Formula  Symmetry  Method  Result
monoclinic ScMn₃Mg₂S₈  #12  DFT-r2SCAN  electronic DOS at the Fermi energy 0.19 per eV per atom
Na2HgNiF7  Imma  r2SCAN+U  computed band gap 1.51 eV
Gd(OH)2Cl  P21/m  r2SCAN shifted to the HSE06 gap  static index of refraction (electronic only) 1.80; ε_inf 3.24; refractive index at 589 nm 1.82; Δn(λ → ∞) 0.039; birefringence at 589 nm 0.041; Abbe no. 58
monoclinic NiBa₂Sb₂  #12  r2SCAN+rVV10  N(EF) with SOC 0.61 per eV per atom
trigonal W₅Ta₄  #164  DFT-r2SCAN  mean imaginary dielectric constant ε₂ due to interband transitions at wavelengths of 800 to 2500 nm 30
La2RuGa  P21/m  DFT-r2SCAN  interband part of Im ε(ω) at a photon energy of 3 eV 16; interband part of Im ε(ω) at a photon energy of 5 eV 5.7
rhombohedral InAu₄AgMg₂  #166  DFT-r2SCAN  G-modulus 17.0 GPa; Young's modulus of elasticity 48.4 GPa; transverse contraction ratio 0.42; ρ 12.2 g/cm3; bulk modulus −V(∂P/∂V) 104 GPa; universal anisotropy index A^U 41
cubic IrLaF₆  #225  r2SCAN shifted to the HSE06 gap  static index of refraction (electronic only) 1.50; ε_inf 2.25; refractive index at 589 nm 1.51; Abbe no. 51; direct optical absorption onset E_onset at 1 μm⁻¹ 4.81 eV; computed absorption onset relative to the band gap 0.36 eV